Calculated properties

Q: What does DD-r2SCAN give for the B$_{Si}$–Be$_{Si}$ pair in 4H-SiC (lowest-energy structure taken separately for each charge) (remark: the pair may not be bound; not checked against measurements)?
A: The transition level above valence band (-1/-2) is 1.30 eV, the pressure coefficient of the transition level's height above the valence band (-1/-2) is -1 meV/GPa and the pressure coefficient of the transition level's depth below the conduction band (-1/-2) is 4 meV/GPa.

Q: What does PBEsol on r2SCAN geometries give for vanadium diffusion by exchange with a vacancy in WC (space group No. 187) (at a W lattice site with a paired W vacancy, rich limits bounded by the pure elements or by spontaneously forming vacancies, no competing compounds included) (remark: the same calculation in r2SCAN missed its lab check; diffusion in real samples may be far faster)?
A: The activation energy of diffusion with equilibrium vacancies (W-rich) is 10.42 eV and the activation energy of diffusion with equilibrium vacancies (C-rich) is 9.93 eV.

Q: What does binary-encounter-Bethe (BEB) theory on G0W0 levels//ωB97X-D3(BJ) give for gaseous PtMe3(OH) (name: hydroxotrimethylplatinum) (remark: not checked against measurements)?
A: The electron-impact ionization rate coefficient (Maxwellian electrons, kT = 2 eV) is 5.7e-16 m³/s, the electron-impact ionization rate coefficient (Maxwellian electrons, kT = 3 eV) is 4.4e-15 m³/s, the electron-impact ionization rate coefficient (Maxwellian electrons, kT = 5 eV) is 2.7e-14 m³/s and the electron-impact ionization rate coefficient (Maxwellian electrons, kT = 10 eV) is 1.4e-13 m³/s.

Task: estimate the HSE result for a regular silicon–nitrogen bond near the interface of Si$_3$N$_4$ on the polar faces of Al$_{0.25}$Ga$_{0.75}$N (1.1 Å into the amorphous Si3N4 from interface 2, the N face, (000-1), of Al0.25Ga0.75N against Si3N4, total charge 0, reaction: Si-N + H2 → Si-H + H-N) (remark: one path at one site in one model; the bonds that change differ from those named; not checked against measurements).
Answer: forward barrier 2.32 eV, reverse barrier 2.31 eV and reaction energy (final less initial state) 0.02 eV

Q: What does ωB97M-V//PBE0-D3(BJ) give for the gas-phase reaction NiCl2(NH3) → NiCl2 + NH3 (remark: this method missed its lab check)?
A: The Gibbs energy of reaction at 700 K and 1 bar is 37 kJ/mol.

Task: estimate the HSE06 on r2SCAN geometries result for an O atom (bonded to 2 Ga; to 3 Ga without the defect; 3.48 Å from the defect) at interstitial H (charge -1; as a hydroxyl; nearest metals Zn at 2.3 Å, Ga at 2.3 Å, Ga at 2.4 Å, Ga at 2.7 Å and Ga at 3.0 Å) in amorphous Ga-Zn-O with Ga:Zn = 5:1 (remark: such values missed their lab check; a learned potential made the glass; metals trap two of the electrons; includes a lasting rearrangement of the glass).
Answer: quadrupole coupling C_Q of ¹⁷O -5.88 MHz

Task: estimate the ωB97M-V//ωB97X-D3(BJ) result for gaseous S(OEt)2 (name: diethoxosulfur).
Answer: S 3p share of the orbital emptied by vertical ionization 78 %, O 2p share of the orbital emptied by vertical ionization 14 % and root-mean-square radius of the orbital emptied by vertical ionization 1.5 Å

Q: What does PBEsol ΔSCF on r2SCAN+rVV10 geometries give for a C atom (bonded to 3 H and C; one of 2 alike) of intact adsorbed iPrOH on clean Pt(111) (surface coverage 0.94 nm⁻²)?
A: The core-level C 1s binding energy (from the Fermi level, calibrated to one measured line) is 284.02 eV.

Q: What does RPBE give for O at the Σ5 (001) twist boundary in face-centred cubic Al (A = 0.80 nm² per solute) (remark: only its sign in r2SCAN was checked against measurements)?
A: The Rice-Wang change in the work of separation per solute atom (negative if embrittling) (solute left where the cleavage finds it) is 0.11 eV.

Q: What does r2SCAN on HSE06 geometries give for the Ga$_{Ti}$–Ga$_{Ti}$ pair in rutile TiO$_2$ (space group No. 136) (charge -1, spin 1/2, about C2 symmetry, nucleus: O with 2 Ga at 2.04 Å and 1 Ti at 2.16 Å, with the most spin) (remark: this charge is never the stable one; in a test radical the isotropic part was over 25% off the all-electron value)?
A: The isotropic ¹⁷O hyperfine coupling a is -98.5 MHz and the axial ¹⁷O hyperfine coupling b (A∥ = a + 2b) is -119 MHz.

Task: estimate the rev-vdW-DF2 result for a single F atom adsorbed on free-standing monolayer 2H-MoS$_2$ under −2% biaxial strain (remark: not checked against measurements).
Answer: binding energy of the free neutral atom to the sheet (positive if bound) 1.71 eV

Task: estimate the DD-RSH-CAM result for Te$_{Sb}$ in ordered AlSb$_{0.5}$As$_{0.5}$ (space group No. 115) (ordered alloy) (remark: this method missed its lab check).
Answer: highest stable charge 1 e and lowest stable charge 0.00 e

Q: What does HISS + one-dimensional multiphonon theory with HSE06 coupling give for the F$_{N}$–Mn$_{Ga}$ pair in GaN (total magnetic moment 4 μB for q = +2 and 5 μB for q = +1) (remark: from an extrapolated curve; such values missed their lab check badly, and real capture can be far faster)?
A: The direct multiphonon capture cross-section at 300 K (hole capture at charge +1) is 1.6e-18 cm².

Task: estimate the PBEsol ΔSCF on r2SCAN+rVV10 geometries result for an O atom (in CH5O3Si; bonded to H and O; accepting an H bond from O, donating an H bond to O) of the adsorbed product of the step O-SiH2Me* + O3 → O-SiHMe(OOOH)* (earlier: SiH3Me binds at O-H and loses H as H2) on (101)-oriented α-cristobalite SiO$_2$ with a single-silanol surface concentration of 4.9 × 10¹⁴ cm⁻² (surface coverage 0.61 nm⁻²) (remark: its lab check passed, but had no case like this; the product may have lower forms; less sure, as electrons probably drifted into a level that the hole pulls down).
Answer: core-level O 1s binding energy (from the vacuum level of the adsorbate-free surface, calibrated to one measured line) 539.40 eV and core-level O 1s binding-energy shift (relative to the substrate's own line) 1.45 eV

Q: What does harmonic transition-state theory on RPBE//rev-vdW-DF2 give for the reaction Ir(acac)(CO)2* → Ir(CO)2* + acac* on Ir(211) precovered with 7.7 CO per nm² (1.82 nm² cell, acac: acetylacetonate) (remark: an adsorbed state may be short-lived; it may split as it lands; may be too fast, as any rise to the separated fragments isn't counted; the reactant is unbound in this method, so this means little)?
A: The log10 of the forward rate constant in s⁻¹ (200 °C) is 11.4, the log10 of the forward rate constant in s⁻¹ (300 °C) is 11.8 and the log10 of the forward rate constant in s⁻¹ (400 °C) is 12.1.

Task: estimate the rev-vdW-DF2 result for NH$_3$ on Rh(100).
Answer: zero-point energy change on adsorption 0.1 eV, net Bader charge on the adsorbate 0.18 e, work function change on adsorption (one adsorbate per 1.16 nm²) -0.82 eV and highest harmonic wavenumber of the adsorbate 3443 cm-1

Task: estimate the TASK result for an As vacancy near the interface of pseudomorphic In0.5Al0.5As on In0.5Ga0.5As(001) (8.1 Å into the In0.5Al0.5As from interface 2, at a site bonded to 2 Al + 2 In) (remark: one site in one model; shallow levels aren't counted).
Answer: stable charge with the Fermi level at the VBM of In0.5Ga0.5As 1 e and stable charge with the Fermi level at the CBM of In0.5Ga0.5As -1 e

Task: estimate the r2SCAN+rVV10 result for AlEt3 adsorbed on Si(100)-(2×1), with one F on each dimer atom (coverage 0.85 per nm², reacted: split into AlC4H10F (with F from the surface, on F) and C2H5 (on Si), 1 Al-C bond opened) (remark: not checked against measurements; counts from the monomer, though the vapour can be largely dimers; other products may be lower).
Answer: reactive adsorption energy from the gas (negative if exothermic) -2.48 eV

Q: What does RPBE give for Bi_6 on clean TiC(100) (lowest-lying isomer found, unreacted with the support) (remark: the same calculation in r2SCAN+rVV10 missed its lab check; a larger cell may hold a lower, longer shape)?
A: The binding energy per atom against isolated adatoms (positive if bound) is 0.49 eV, the energy to detach one atom as an isolated adatom is 0.20 eV, the binding energy per atom against free atoms (positive if bound) is 2.15 eV, the energy to split into adsorbed clusters of 4 and 2 atoms is -0.24 eV and the energy to split into adsorbed clusters of 3 and 3 atoms is -0.12 eV.

Q: What does r2SCAN on r2SCAN+rVV10 geometries give for a C atom (bonded to O and Ru, and to 3 W of the surface) of intact adsorbed RuCpEt(CO)2 on clean W(110) (surface coverage 0.88 nm⁻²)?
A: The Bader charge of C (ground state) is -0.20 e, the Bader charge of C (with the core hole, counting its charge) is -0.72 e and the adsorbate's gain of Bader electrons with the core hole (which overstates the charge transfer) is 1.05.

Task: estimate the rev-vdW-DF2 result for AlH3(N(CH3)3) adsorbed on Mo(110) precovered with 8.0 Cl per nm² (1.12 nm² cell) (remark: this method missed its lab check on clean surfaces; the layer rearranges into a higher form than its reference, and a lower one may exist; it may split as it lands).
Answer: adsorption energy (negative if bound) -1.78 eV

Task: estimate the r²SCAN result for cubic rocksalt (B1) Zn$_{0.67}$Mg$_{0.33}$O with 16.7% calcium substitution on the cation sublattice (stress-free, Zn$_{24}$Mg$_{16}$Ca$_8$O$_{48}$ SQS supercell, one configuration) (remark: the same calculation in r2SCAN+rVV10 missed its lab check).
Answer: energy relative to the wurtzite phase 4.6 meV per formula unit

Task: estimate the optB88-vdW//rev-vdW-DF2 result for the reaction MoF6* + SiI3* → MoF5* + SiFI3* on Si-terminated hexagonal MoSi2(10-11) (remark: this method puts whole depositions too far uphill; the surface itself rearranges; an adsorbate has partly split).
Answer: reaction energy (each species adsorbed separately) 0.00 eV

Q: What does r2SCAN+rVV10 give for the reaction Ni(CO)4 → Ni(CO)3* + CO* (dissociative adsorption) on clean Co(0001) (in-plane supercell area 0.84 nm²) (remark: this method missed its lab check on barriers)?
A: The activation barrier (from the adsorbed state) is 0.00 eV, the transition-state energy (relative to the separated reactants) is -2.97 eV and the reverse barrier is 0.24 eV.